Crystal; System; Method; Remark; h_B above the clean-surface top atomic plane [angstrom]; off-centre displacement of the boron atom [angstrom]; B–N NN distance [angstrom]; Bader net atomic charge Q(B) [e]; Maximum displacement of the host atoms [angstrom]
B in place of one Ti atom 0.2 Å below the TiN(100) surface; B moves off-site on relaxation; rev-vdW-DF2; run without spin, though it may be magnetic; -0.47; 0.83; 1.49; 2.02; 0.29